Relaxed structures from a DFT study of an O vacancy near the interface of HfO2/SiO2 on Si(110)

They can include metastable forms and reference structures, such as a clean host or a free molecule. Learned potentials proposed many of the starting structures, and made any amorphous part.

A reaction's end (H6Hf34O130Si122), relaxed in r2SCAN:
292
Lattice="10.8885 0 0 0 11.549 0 -0.6497 0.8591 35.8661" pbc="T T T"
Si 2.352 5.795 0.165
Si 7.973 5.925 0.213
Si 6.643 7.886 0.219
Si 2.5 9.803 0.238
Si 6.704 3.887 0.305
Si 1.138 7.85 0.319
Si 7.837 9.948 0.289
Si 2.526 2.058 0.41
Si 1.169 0.15 0.536
Si 6.43 0.289 0.473
Si 8.034 1.966 0.468
Si 1.056 3.872 0.482
Si 3.862 5.875 2.069
Si 5.242 7.816 2.15
Si 5.289 3.981 2.235
Si 9.277 5.885 2.221
Si 3.822 9.708 2.207
Si 9.264 9.759 2.222
Si 5.108 0.115 2.348
Si 3.86 2.092 2.332
Si 10.661 7.825 2.264
Si 10.7 0.077 2.421
Si 9.377 2.007 2.352
Si 10.638 3.962 2.392
Si 2.518 5.885 4.095
Si 6.552 7.786 4.124
Si 7.909 2.015 4.171
Si 2.471 2.058 4.234
Si 6.587 3.968 4.193
Si 7.938 5.888 4.16
Si 1.111 7.785 4.194
Si 2.492 9.685 4.175
Si 7.925 9.703 4.163
Si 6.568 11.63 4.182
Si 1.131 3.988 4.269
Si 1.176 11.63 4.277
Si 3.86 2.024 6.131
Si 9.284 2.011 6.074
Si 5.21 3.952 6.112
Si 3.837 5.864 6.075
Si 9.262 5.873 6.109
Si 5.216 7.771 6.063
Si 10.655 7.766 6.131
Si 3.866 9.685 6.095
Si 9.279 9.693 6.106
Si 5.198 11.629 6.083
Si 10.642 11.627 6.125
Si 10.628 3.953 6.174
Si 7.899 2.01 7.963
Si 7.898 5.867 8.032
Si 1.142 7.752 8.045
Si 6.511 7.777 8.022
Si 2.491 9.668 8.018
Si 7.895 9.694 8.028
Si 1.17 11.601 7.981
Si 6.53 11.628 8.002
Si 2.489 2.012 8.052
Si 1.113 3.914 8.097
Si 6.548 3.932 8.053
Si 2.501 5.807 8.053
Si 9.345 1.972 9.789
Si 10.684 11.609 9.836
Si 9.345 5.861 9.887
Si 5.078 7.74 9.915
Si 9.28 9.705 9.939
Si 5.083 11.608 9.864
Si 3.779 2.022 10.031
Si 10.652 3.932 10.044
Si 3.824 5.757 10.04
Si 10.67 7.793 9.96
Si 3.728 9.7 10.03
Si 5.284 3.851 10.06
Si 8.114 1.624 11.716
Si 6.558 7.61 11.691
Si 6.459 11.537 11.701
Si 8.016 5.782 11.776
Si 7.783 9.577 11.778
Si 6.916 3.718 11.867
Si 1.131 7.774 11.901
Si 0.952 11.739 11.864
Si 2.324 2.095 11.951
Si 2.48 5.85 12.03
Si 2.337 9.783 12.022
Si 0.948 3.986 12.139
Si 9.783 0.398 13.022
Si 5.417 3.954 13.579
Si 5.356 7.901 13.64
Si 9.191 9.728 13.639
Si 5.07 11.806 13.565
Si 3.84 2.235 13.703
Si 3.989 9.753 13.734
Si 4.087 5.885 13.819
Si 9.149 5.992 13.806
Si 10.614 7.849 13.754
Si 10.4 4.035 14.194
H 6.027 0.372 14.661
Si 9.433 1.832 14.739
H 1.561 1.185 14.861
H 8.128 6.155 14.882
O 6.361 8.379 14.861
O 3.36 2.726 15.241
O 0.53 7.91 15.216
O 8.639 9.538 15.195
O 5.696 3.889 15.252
O 3.567 5.4 15.337
O 3.844 9.36 15.349
O 7.976 1.56 15.491
O 0.366 4.361 15.601
O 0.572 10.481 15.643
O 10.437 1.274 15.945
Si 4.187 3.982 15.933
Si 7.201 9.269 15.911
Si 1.299 11.912 16.045
O 6.731 10.79 16.29
Si 0.705 9.038 16.359
O 2.885 11.472 16.361
Si 7.439 0.629 16.739
H 9.892 0.906 16.691
Si 3.349 9.989 16.751
Si 0.094 4.522 17.176
O 2.114 8.998 17.158
O 7.182 8.455 17.29
O 4.136 3.918 17.531
O 9.632 5.395 17.454
O 10.504 8.846 17.55
O 0.967 0.626 17.656
O 6.365 1.425 17.653
O 8.758 11.856 17.67
O -0.159 3.084 17.875
O 1.318 5.261 17.935
O 4.371 9.982 18.017
Si 0.672 1.898 18.567
O 7.191 5.975 18.624
Si 8.782 5.844 18.734
O 9.118 7.436 19.13
Si 10.509 8.318 19.068
Si 6.495 1.895 19.202
O 2.051 2.434 19.214
Hf 6.935 8.017 19.167
O 7.306 3.263 19.324
Hf 3.688 3.835 19.457
Si 1.398 5.823 19.482
O 0.806 7.335 19.514
Si 4.243 9.607 19.601
Hf 9.196 11.302 19.559
O 4.858 8.047 19.674
O 7.797 9.753 19.776
O -0.099 1.25 19.872
O 5.021 2.152 19.893
O 2.964 5.786 19.855
O 7.33 0.75 20.044
O 9.044 5.062 20.125
O 10.424 9.608 20.053
O 2.786 9.914 20.198
O 0.628 4.803 20.449
O 5.092 4.885 20.551
O 5.303 10.321 20.596
Hf 7.067 4.639 20.739
O 6.774 6.808 20.999
Hf 1.711 1.57 21.223
O 3.08 3.101 21.293
Hf 4.543 6.744 21.418
Hf 6.948 10.838 21.572
O 9.07 11.375 21.573
O 3.266 0.575 21.922
Hf 10.171 4.854 21.956
O 3.137 8.053 22.045
Hf 4.676 2.198 22.09
O 6.476 3.146 22.081
O 9.644 7.445 22.098
O 0.795 11.296 22.074
Hf 10.05 9.485 22.241
Hf 2.549 10.08 22.198
O 7.861 9.242 22.49
O 8.13 5.117 22.566
O 9.546 3.007 22.685
O 5.758 12.059 22.661
O 3.485 5.676 22.837
Hf 7.79 7.199 22.816
O 1.084 2.272 22.94
O 0.996 8.855 22.986
O 0.627 5.616 23.076
O 5.678 7.502 23.107
Hf 10.197 0.972 23.278
Hf 1.868 7.068 23.506
O 3.817 2.982 23.829
Hf 7.683 3.03 23.757
O 3.89 10.084 23.788
O 9.789 10.545 23.897
O 8.332 1.124 23.954
O 6.04 4.788 24.458
Hf 4.072 4.918 24.579
O 6.412 10.176 24.648
Hf 5.086 11.732 24.623
Hf 4.976 8.56 24.66
O 6.105 1.971 24.786
Hf 1.992 2.355 24.83
O 8.39 6.873 24.777
O 3.411 7.225 24.877
O 0.262 1.168 25.06
O 3.238 0.81 25.313
O 2.127 4.344 25.338
O 0.75 6.88 25.407
Hf 8.374 10.571 25.477
O 8.028 3.613 25.668
Hf 7.213 5.532 26.027
O 5.92 7.153 26.035
O 9.897 9.323 26.068
Hf 9.869 7.428 26.15
O 8.918 12.077 26.545
O 4.604 9.326 26.646
Hf 6.513 2.416 26.742
O 3.929 5.494 26.688
O 5.435 11.873 26.677
O 1.669 2.076 26.936
Hf 1.78 5.733 26.866
O 7.471 9.768 27.094
Hf -0.039 12.092 27.086
O 4.455 2.611 27.198
O 8.644 6.203 27.345
O 6.267 4.359 27.388
O 1.797 10.885 27.427
Hf 3.34 0.827 27.453
Hf 4.513 7.414 27.495
O 0.187 4.679 27.603
O 2.509 7.618 27.642
O -0.041 7.412 28.004
Hf 5.856 10.244 27.973
Hf 1.157 9.083 28.28
Hf 4.451 4.231 28.424
O -0.366 1.772 28.527
O 2.507 4.591 28.516
O -0.482 10.462 28.494
O 6.853 1.822 28.566
Hf 1.091 3.07 28.744
Hf 9.806 5.691 28.992
O 5.423 8.555 28.991
O 4.387 11.482 29.043
O 4.938 6.11 29.053
O 2.683 1.844 29.305
O 8.021 11.366 29.566
O 8.277 4.664 29.76
Si 9.463 10.65 29.806
Si 7.335 1.239 29.975
O 1.731 8.993 30.101
O 0.213 4.352 30.163
O 4.728 3.324 30.299
O 9.039 9.2 30.28
Hf 4.144 1.169 30.638
O 9.786 6.806 30.628
O 8.391 2.229 30.666
Hf 5.361 7.226 30.68
O 6.077 0.96 30.945
O -0.518 11.448 30.872
Si 8.189 3.781 31.103
O 7.232 7.46 31.11
Si 8.774 7.913 31.197
O 3.986 8.412 31.396
Si 2.39 8.483 31.507
O 0.399 2.296 31.642
Si 0.058 3.887 31.726
Si 5.198 4.051 31.716
O 4.81 5.593 31.74
O 6.796 3.921 31.907
O 1.801 7.022 31.891
Si -0.249 0.871 32.117
O 9.404 4.119 32.147
O 3.296 11.751 32.131
O 1.126 4.633 32.679
O 9.033 8.375 32.727
O 1.972 9.487 32.691
O 4.407 3.044 32.758
O 9.245 1.06 32.905
Si 2.267 11.01 33.139
O 0.846 11.77 33.096
Si 1.288 6.183 33.164
O -0.188 6.611 33.639
Si 9.559 7.66 34.055
Si 4.305 2.98 34.393
Si 8.894 1.076 34.47
O 2.265 6.394 34.462
O 2.726 10.92 34.705
O 8.372 6.852 34.806
O 8.106 11.25 34.844
O 4.988 1.61 34.938
O 8.064 2.417 34.865
O 2.758 2.977 34.866
O 5.053 4.334 34.904
H 5.083 8.715 34.899
O 10.207 8.793 35.009
O -0.59 1.172 35.222
H -0.546 4.572 35.212

A reaction's end (H6Hf34O130Si122), relaxed in r2SCAN:
292
Lattice="10.8885 0 0 0 11.549 0 -0.6497 0.8591 35.8661" pbc="T T T"
Si 2.365 5.867 0.166
Si 7.985 6.017 0.25
Si 6.669 7.99 0.249
Si 2.514 9.881 0.247
Si 6.725 3.977 0.325
Si 1.149 7.927 0.311
Si 7.866 10.049 0.333
Si 6.461 0.39 0.519
Si 8.066 2.062 0.501
Si 2.549 2.153 0.452
Si 1.065 3.957 0.524
Si 1.198 0.242 0.557
Si 3.884 5.983 2.076
Si 5.261 7.93 2.174
Si 3.844 9.824 2.227
Si 5.314 4.089 2.253
Si 9.293 6.001 2.255
Si 10.683 7.937 2.271
Si 9.289 9.874 2.264
Si 5.137 0.23 2.395
Si 9.394 2.118 2.407
Si 3.887 2.203 2.365
Si 10.652 4.076 2.432
Si 10.727 0.191 2.452
Si 2.545 6.012 4.109
Si 6.59 0.212 4.238
Si 7.938 2.143 4.247
Si 6.613 4.097 4.21
Si 7.96 6.022 4.193
Si 1.141 7.918 4.202
Si 6.569 7.92 4.154
Si 2.521 9.822 4.204
Si 7.945 9.836 4.203
Si 1.198 0.213 4.319
Si 2.497 2.184 4.262
Si 1.158 4.115 4.297
Si 5.231 0.231 6.149
Si 5.238 4.092 6.12
Si 3.867 6.011 6.09
Si 9.303 6.02 6.128
Si 5.232 7.927 6.093
Si 10.682 7.928 6.138
Si 3.883 9.848 6.139
Si 9.302 9.845 6.141
Si 10.667 0.225 6.182
Si 3.883 2.166 6.158
Si 9.31 2.159 6.174
Si 10.665 4.097 6.207
Si 2.505 6.004 8.047
Si 7.934 6.023 8.038
Si 1.169 7.947 8.046
Si 6.555 7.932 8.03
Si 1.158 0.231 8.072
Si 6.575 0.238 8.075
Si 2.512 2.163 8.077
Si 7.95 2.162 8.11
Si 1.149 4.084 8.126
Si 6.584 4.086 8.051
Si 2.523 9.864 8.081
Si 7.93 9.851 8.072
Si 9.371 6.049 9.895
Si 5.155 7.921 9.93
Si 3.827 2.165 10.03
Si 9.35 2.168 10.029
Si 5.205 4.084 9.961
Si 3.822 5.976 10.013
Si -0.179 7.968 9.962
Si 9.31 9.861 9.991
Si 5.202 11.779 9.989
Si 10.67 11.778 9.962
Si 10.674 4.116 10.061
Si 3.828 9.867 10.065
Si 6.751 4.122 11.727
Si 6.6 7.905 11.747
Si 8.026 6.055 11.768
Si 2.339 2.228 11.898
Si 7.947 2.155 11.921
Si 1.196 7.909 11.875
Si 7.939 9.814 11.919
Si 1.08 11.778 11.897
Si 6.609 11.796 11.856
Si 2.495 5.985 12.002
Si 0.972 4.114 12.118
Si 2.481 9.882 12.057
Si 5.363 4.244 13.515
Si 5.13 0.515 13.627
Si 3.871 2.471 13.602
Si 10.381 11.728 13.626
Si 5.34 8.089 13.681
Si 9.2 6.005 13.784
Si 4.024 6.113 13.823
Si -0.117 7.749 13.774
Si 9.388 9.62 13.804
Si 4.074 10.011 13.846
Si 9.008 1.989 14.024
Si 10.363 3.999 14.101
H 1.917 0.921 14.341
H 0.14 0.444 14.911
H 5.852 0.773 14.877
H 8.22 6.225 14.886
O 6.377 8.341 14.932
O 2.437 0.422 14.976
O 3.318 2.953 15.117
O 5.673 4.091 15.178
O 0.82 7.649 15.158
O 8.766 9.324 15.306
O 8.166 1.534 15.396
O 3.537 5.612 15.351
O 3.948 9.759 15.489
O 0.217 4.193 15.588
Si 4.16 4.162 15.862
Si 7.276 9.223 15.938
O 0.82 10.1 16.015
O 6.855 10.786 16.111
Si 1.623 11.483 16.294
Si 1.047 8.562 16.467
Si 7.613 0.592 16.622
O 0.699 1.038 16.975
Si 3.545 9.726 17.034
Si -0.118 4.437 17.142
O 2.522 8.452 17.152
O 9.414 5.313 17.342
O 7.207 8.455 17.339
O 4.133 3.98 17.447
O 2.768 11.108 17.375
O 6.53 1.398 17.544
O -0.04 8.24 17.605
O 8.816 11.672 17.615
O 10.483 3.065 17.942
O 1.072 5.214 17.922
O 4.69 9.677 18.178
Si 0.571 1.856 18.344
O 7.084 5.871 18.643
Si 8.677 5.739 18.694
O 1.997 2.306 18.991
Si 6.545 1.785 19.124
O 9.037 7.325 19.089
Hf 6.88 7.917 19.174
Si 10.522 8.036 19.154
O 7.355 3.144 19.349
Hf 3.692 3.711 19.35
Si 1.278 5.531 19.525
Hf 9.149 11.127 19.477
O -0.032 0.957 19.59
Si 4.29 9.36 19.743
O 5.044 2.043 19.769
O 2.857 5.536 19.785
O 4.816 7.786 19.756
O 0.646 6.999 19.855
O 7.748 9.608 19.867
O 7.287 0.586 19.977
O 10.405 9.438 19.96
O 9.03 4.99 20.087
O 2.79 9.718 20.145
O 0.594 4.381 20.428
O 5.06 4.759 20.543
Hf 7.046 4.53 20.735
O 5.282 10.019 20.831
Hf 1.665 1.435 21.05
O 6.786 6.692 21.029
O 3.028 2.94 21.142
Hf 4.58 6.602 21.498
O 9.089 11.28 21.516
Hf 6.969 10.741 21.626
O 3.229 12 21.759
Hf 10.152 4.643 21.91
Hf 4.632 2.091 21.977
O 0.775 11.166 21.979
O 6.441 3.035 22.065
O 9.622 7.408 22.072
O 3.166 7.935 22.071
Hf 10.057 9.406 22.206
Hf 2.543 9.97 22.15
O 8.134 4.992 22.543
O 7.871 9.182 22.589
O 5.697 11.992 22.619
O 9.501 2.846 22.663
O 1.067 2.124 22.813
O 3.436 5.538 22.833
Hf 7.816 7.101 22.81
O 0.999 8.751 22.939
O 0.58 5.515 22.986
O 5.686 7.369 23.135
Hf 10.189 0.851 23.211
Hf 1.831 6.952 23.472
O 3.797 2.856 23.734
Hf 7.639 2.89 23.743
O 3.827 10.012 23.77
O 8.279 0.947 23.871
O 9.843 10.463 23.875
O 6.02 4.664 24.446
Hf 4.054 4.786 24.558
Hf 4.921 8.478 24.627
O 6.337 10.115 24.601
Hf 5.014 11.667 24.575
Hf 1.938 2.268 24.74
O 6.102 1.859 24.788
O 8.39 6.719 24.759
O 3.375 7.117 24.858
O 0.219 1.124 25.003
O 3.165 0.746 25.259
O 2.107 4.249 25.28
O 0.718 6.789 25.367
Hf 8.326 10.525 25.388
O 8.005 3.503 25.645
Hf 7.193 5.435 26.009
O 5.907 7.066 26.007
O 9.777 9.22 26.009
Hf 9.837 7.336 26.132
O 8.897 12.018 26.478
O 4.557 9.228 26.596
O 5.315 11.793 26.636
Hf 6.487 2.331 26.733
O 3.921 5.396 26.654
Hf 1.779 5.658 26.811
O 1.623 2.025 26.884
O 7.408 9.797 27.042
Hf -0.078 12.051 27.046
O 4.429 2.554 27.164
O 8.611 6.131 27.336
Hf 3.287 0.777 27.408
O 6.264 4.264 27.393
O 1.766 10.823 27.376
Hf 4.49 7.326 27.456
O 0.168 4.652 27.57
O 2.476 7.535 27.614
Hf 5.782 10.19 27.92
O -0.093 7.398 27.996
Hf 1.145 9.031 28.265
Hf 4.43 4.16 28.412
O -0.408 1.737 28.484
O 6.813 1.658 28.532
O 2.487 4.534 28.477
O -0.484 10.442 28.47
Hf 1.06 3.026 28.699
O 5.385 8.489 28.939
Hf 9.793 5.656 28.983
O 4.927 6.042 29.023
O 4.327 11.42 29.012
O 2.655 1.81 29.258
O 8.024 11.281 29.616
O 8.268 4.609 29.728
Si 9.49 10.616 29.807
Si 7.312 1.15 29.968
O 0.21 4.317 30.135
O 1.74 8.971 30.083
O 4.699 3.27 30.304
O 9.161 9.139 30.27
Hf 4.116 1.118 30.591
O 8.354 2.174 30.63
Hf 5.363 7.197 30.634
O 9.763 6.729 30.65
O 6.043 0.893 30.929
O -0.514 11.446 30.871
Si 8.177 3.727 31.072
O 7.23 7.485 31.055
Si 8.786 7.882 31.189
O 3.994 8.38 31.37
Si 2.4 8.471 31.494
O 0.419 2.282 31.637
Si 0.056 3.871 31.705
Si 5.191 4.025 31.706
O 4.822 5.571 31.702
O 6.789 3.88 31.88
O 1.792 7.021 31.889
Si -0.249 0.869 32.119
O 9.394 4.066 32.112
O 3.27 11.76 32.114
O 1.097 4.643 32.67
O 9.011 8.363 32.719
O 2.003 9.481 32.683
O 4.407 3.084 32.798
O 9.257 1.103 32.922
Si 2.262 11.01 33.136
O 0.827 11.744 33.103
Si 1.273 6.19 33.165
O -0.197 6.629 33.648
Si 9.569 7.698 34.06
Si 4.32 3.061 34.428
Si 8.931 1.16 34.494
O 2.253 6.417 34.461
O 2.729 10.955 34.701
O 8.391 6.918 34.85
O 8.105 2.501 34.903
O 2.775 3.079 34.907
O 5.081 4.416 34.923
H 5.114 8.83 34.926
O 8.149 11.34 34.896
O 4.997 1.695 34.995
O 10.238 8.851 34.979
O -0.541 1.277 35.226
H -0.534 4.643 35.255

A reaction's end (H6Hf34O130Si122), relaxed in r2SCAN:
292
Lattice="10.8885 0 0 0 11.549 0 -0.6497 0.8591 35.8661" pbc="T T T"
Si 2.406 5.843 0.166
Si 2.551 9.855 0.248
Si 8.026 5.987 0.278
Si 1.184 7.901 0.316
Si 6.718 7.963 0.264
Si 7.91 10.027 0.339
Si 6.765 3.95 0.351
Si 6.502 0.367 0.524
Si 8.108 2.039 0.524
Si 2.592 2.125 0.467
Si 1.112 3.93 0.534
Si 1.238 0.215 0.571
Si 3.932 5.951 2.083
Si 5.312 7.896 2.188
Si 3.892 9.789 2.228
Si 5.36 4.055 2.279
Si 9.344 5.966 2.276
Si 10.733 7.903 2.287
Si 9.338 9.842 2.273
Si 5.189 0.194 2.405
Si 9.444 2.085 2.425
Si 3.936 2.166 2.378
Si 10.704 4.042 2.448
Si 10.777 0.158 2.473
Si 2.6 5.972 4.121
Si 6.669 4.056 4.235
Si 8.017 5.982 4.216
Si 1.197 7.878 4.218
Si 6.626 7.88 4.167
Si 2.576 9.781 4.211
Si 8.005 9.795 4.219
Si 1.253 0.171 4.338
Si 6.647 0.171 4.252
Si 2.552 2.142 4.277
Si 7.996 2.103 4.27
Si 1.215 4.074 4.312
Si 5.298 4.045 6.148
Si 3.926 5.964 6.103
Si 9.37 5.972 6.149
Si 5.292 7.878 6.106
Si 3.943 9.799 6.144
Si 5.291 0.183 6.165
Si 10.735 0.176 6.213
Si 3.943 2.118 6.168
Si 9.377 2.111 6.196
Si 10.732 4.051 6.23
Si 10.751 7.88 6.164
Si 9.368 9.797 6.16
Si 6.626 7.876 8.037
Si 2.583 2.111 8.089
Si 8.019 2.107 8.129
Si 6.653 4.032 8.077
Si 2.586 5.946 8.074
Si 8.002 5.967 8.058
Si 1.238 7.889 8.081
Si 2.596 9.808 8.091
Si 7.992 9.799 8.087
Si 1.231 11.724 8.108
Si 6.64 11.737 8.091
Si 1.22 4.029 8.153
Si 9.434 5.973 9.919
Si 3.901 2.12 10.037
Si 9.421 2.097 10.046
Si 5.319 4.01 10.019
Si 3.92 5.913 10.039
Si -0.133 7.905 9.989
Si 5.258 7.863 9.953
Si 9.365 9.81 10.009
Si -0.15 11.709 10
Si 5.28 11.739 10.015
Si -0.148 4.048 10.088
Si 3.927 9.806 10.056
Si 6.875 4.002 11.817
Si 8.119 5.969 11.815
Si 6.734 7.841 11.756
Si 2.371 2.168 11.864
Si 1.238 7.853 11.903
Si 1.176 11.71 11.921
Si 6.672 11.761 11.904
Si 8.132 2.04 12.015
Si 2.527 5.919 11.983
Si 2.552 9.805 12.009
Si 8.025 9.806 11.958
Si 1.01 4.052 12.165
Si 5.354 4.093 13.501
Si 3.837 2.328 13.598
Si 5.427 7.944 13.644
Si 5.14 0.413 13.659
Si 4.05 5.998 13.779
Si 9.277 5.981 13.843
Si -0.096 7.78 13.804
Si 4.154 9.857 13.763
Si 9.472 9.685 13.853
Si -0.079 11.673 13.889
Si 9.24 1.856 14.151
Si 10.43 3.977 14.223
H 5.799 0.715 14.932
H 8.277 6.222 14.919
O 6.423 8.218 14.918
O 3.261 2.787 15.115
O 5.6 3.96 15.19
O 0.796 7.842 15.218
O 8.203 1.253 15.304
O 3.483 5.484 15.278
O 8.742 9.34 15.301
O 3.997 9.508 15.382
O 0.312 4.266 15.683
Si 4.065 4.041 15.833
Si 7.257 9.157 15.925
H 7.167 3.876 15.983
Si 1.028 11.536 15.974
O 6.76 10.693 16.132
O 8.051 3.796 16.379
O 2.599 11.346 16.403
O 0.291 10.173 16.477
Si 7.567 0.484 16.596
Si 0.845 8.662 16.603
Si 3.374 9.963 16.781
O 0.53 1.201 16.894
Si -0.036 4.527 17.231
O 2.349 8.766 17.182
H 7.873 3.436 17.257
O 7.17 8.419 17.343
O 4.054 3.931 17.421
O 6.509 1.373 17.486
O 9.642 5.569 17.481
O 8.752 11.601 17.617
O -0.075 8.02 17.73
O 10.451 3.183 18.038
O 1.231 5.172 18.041
O 4.366 10.112 18.057
Si 0.5 1.906 18.328
O 7.108 5.875 18.626
Si 8.701 5.8 18.738
O 1.953 2.272 18.972
Si 6.484 1.787 19.069
Hf 6.841 7.935 19.187
O 7.278 3.167 19.254
Hf 3.629 3.72 19.33
O 8.97 7.364 19.261
Si 10.476 8.015 19.284
Hf 9.121 11.138 19.479
O -0.099 0.982 19.561
Si 1.286 5.553 19.642
O 4.755 7.987 19.599
Si 4.179 9.562 19.594
O 4.98 2.057 19.712
O 7.693 9.64 19.844
O 7.257 0.634 19.949
O 2.868 5.632 19.921
O 0.585 6.977 20.008
O 10.382 9.46 20.004
O 9.007 4.965 20.096
O 2.688 9.821 20.126
O 5.024 4.765 20.447
O 0.6 4.37 20.497
Hf 6.995 4.548 20.684
O 5.2 10.209 20.669
Hf 1.592 1.47 21.047
O 6.654 6.708 20.987
O 2.981 2.965 21.115
Hf 4.434 6.638 21.354
O 9.011 11.308 21.519
Hf 6.887 10.777 21.566
O 3.157 12.045 21.775
Hf 10.092 4.668 21.929
Hf 4.575 2.112 21.962
O 6.387 3.056 22.016
O 3.06 7.974 21.995
O 0.699 11.222 21.985
O 9.527 7.448 22.102
Hf 2.462 10.008 22.13
Hf 9.962 9.44 22.231
O 8.056 5.031 22.51
O 7.758 9.209 22.546
O 5.646 12.017 22.613
O 9.433 2.885 22.674
O 1.001 2.178 22.807
O 3.403 5.585 22.775
Hf 7.7 7.123 22.799
O 0.924 8.797 22.946
O 0.516 5.559 22.997
O 5.582 7.42 23.077
Hf 10.12 0.893 23.222
Hf 1.771 6.997 23.445
O 3.748 2.9 23.7
Hf 7.56 2.929 23.73
O 3.779 10.028 23.735
O 8.22 1.001 23.891
O 9.755 10.502 23.885
O 5.975 4.694 24.423
Hf 4.009 4.844 24.513
Hf 4.872 8.499 24.599
O 6.282 10.132 24.62
Hf 4.965 11.686 24.562
Hf 1.897 2.301 24.722
O 8.318 6.754 24.74
O 6.031 1.894 24.779
O 3.319 7.128 24.82
O 0.179 1.151 24.997
O 3.123 0.779 25.241
O 2.073 4.283 25.25
O 0.672 6.823 25.357
Hf 8.264 10.555 25.413
O 7.951 3.533 25.629
Hf 7.143 5.458 26.001
O 5.853 7.092 25.983
O 9.714 9.242 26.003
Hf 9.785 7.359 26.113
O 8.86 12.05 26.486
O 3.885 5.419 26.633
O 4.496 9.245 26.588
O 5.266 11.817 26.624
Hf 6.444 2.351 26.726
Hf 1.742 5.68 26.785
O 1.588 2.058 26.871
Hf -0.115 12.076 27.042
O 7.363 9.833 27.072
O 4.396 2.572 27.172
O 8.57 6.149 27.318
Hf 3.246 0.806 27.397
O 6.223 4.284 27.388
Hf 4.447 7.344 27.446
O 1.73 10.847 27.364
O 0.134 4.678 27.555
O 2.434 7.55 27.594
Hf 5.712 10.208 27.909
O -0.143 7.431 27.981
Hf 1.11 9.05 28.254
Hf 4.39 4.184 28.408
O 6.806 1.668 28.516
O -0.436 1.761 28.482
O 2.452 4.564 28.46
O -0.51 10.462 28.468
Hf 1.03 3.053 28.69
O 5.339 8.506 28.93
Hf 9.764 5.684 28.968
O 4.894 6.063 29.016
O 4.287 11.445 29.003
O 2.627 1.842 29.25
O 8.028 11.307 29.641
O 8.248 4.63 29.718
Si 9.491 10.643 29.823
Si 7.302 1.171 29.959
O 0.189 4.35 30.12
O 1.727 8.976 30.066
O 4.675 3.299 30.305
O 9.179 9.173 30.319
Hf 4.097 1.146 30.581
O 8.337 2.198 30.629
O 9.739 6.747 30.641
Hf 5.345 7.219 30.627
O 6.022 0.919 30.908
O -0.489 11.474 30.867
O 7.213 7.529 31.04
Si 8.167 3.751 31.066
Si 8.773 7.9 31.201
O 3.983 8.405 31.366
Si 2.387 8.489 31.481
O 0.419 2.311 31.613
Si 0.049 3.898 31.69
Si 5.182 4.048 31.706
O 4.81 5.594 31.701
O 6.781 3.911 31.874
O 1.794 7.036 31.885
Si -0.23 0.896 32.115
O 9.388 4.09 32.103
O 3.283 11.771 32.109
O 1.108 4.651 32.65
O 8.992 8.337 32.746
O 1.98 9.506 32.661
O 4.424 3.096 32.808
O 9.283 1.12 32.93
Si 2.272 11.024 33.129
O 0.853 11.788 33.102
Si 1.292 6.192 33.159
O -0.177 6.622 33.65
Si 9.584 7.678 34.075
Si 4.359 3.049 34.439
Si 8.967 1.149 34.506
O 2.278 6.404 34.453
O 2.747 10.941 34.691
O 8.146 2.49 34.923
O 2.815 3.056 34.921
O 5.12 4.399 34.947
O 8.428 6.88 34.877
H 5.161 8.795 34.942
O 8.184 11.324 34.896
O 5.042 1.682 34.998
O -0.627 8.829 34.994
O -0.509 1.248 35.246
H -0.487 4.614 35.265
